Calculated properties

formula & symmetry & system & method & remark & result \\
\hline
NaFeS3 & R-3 & - & vdW-DF3-opt1 & - & lowest optical-branch frequency at the BZ center (negative for an imaginary mode) 75.58 1/cm \\
P2OSeS & P1 & on the lattice of As2OSeS & r2SCAN+D3(BJ) & doubtful: the cells may differ in a second way, such as a distortion that only some of them made, so their differences needn't come from the stated change & calculated energy gap 1.41 eV \\
CdI$_{3}$ & C2 & - & DFT-LDA & doubtful: it relaxed to a cell whose proportions differ from the given one's by over 8% & V/N 38.8 Å³ per atom \\
ordered Ba$_{0.5}$Sr$_{0.5}$ClBr & P4mm & - & TPSS & doubtful: it includes the strain energy of another functional's geometry & mixing enthalpy with respect to P4/nmm SrClBr and P4/nmm BaClBr 6.053 meV/atom \\
ordered LaIrGe$_{0.5}$Si$_{0.5}$ & P4mm & - & GGA-PBEsol & - & lowest optical-branch frequency at the BZ center (negative for an imaginary mode) 99.98 1/cm \\
CdPtW & P4/nmm & (001) biaxial strain, ε = +1.5% & HSE & without LO-TO splitting & ω$_{max}$(Γ) 218 1/cm \\
NbLaBa$_{2}$O$_{6}$ & R$\bar{3}$ & (0001) biaxial strain, ε = +0.8% & r²SCAN & - & total energy per atom referenced to zero strain 1.431 meV/atom; average in-plane stress (tensile positive) 1.778 GPa \\
Al$_{3}$CuNiPt & P3m1 & - & MACE-MPA-0 (machine-learned potential) & without LO-TO splitting & ω$_{max}$(Γ) 316 1/cm \\
ZrTiAg & I4mm & +2% uniaxial strain along [100], other dimensions held & HSE & - & lowest optical-branch frequency at the BZ center (negative for an imaginary mode) 119.0 1/cm \\
YLaO$_{4}$ & P1 & (010) biaxial strain, ε = +4.5% & PBEsol0 & - & V/N 14.5 Å³ per atom \\
SnPb3 & R3m & - & HISS & - & average DOS within approximately ±0.4 eV of the Fermi level 0.158 states/eV per atom \\
ZrSn3S6Te2 & P3m1 & - & rVV10 & - & V/N 25.7 Å³ per atom \\
FrAgCu2Te2 & C2/m & - & r²SCAN & - & average ε$_{∞}$ 5.210; orientationally averaged refractive index in the long-wavelength limit 2.283 \\
SnZnLi & F$\bar{4}$3m & - & TPSS & - & average DOS within approximately ±0.2 eV of the Fermi level 0.368 states/eV per atom; average v$_{F}$ 11.45 10⁵ m/s \\
CaSrNCl & R$\bar{3}$m & - & DFT-LDA & - & hole effective mass (harmonic mean over directions) 2.370 m₀ \\
V$_{2}$W$_{4}$CN$_{5}$ & P3m1 & using the Nb$_{4}$V$_{2}$CN$_{5}$ cell parameters & HSE & - & average DOS within approximately ±0.4 eV of the Fermi level 0.464 states/eV per atom \\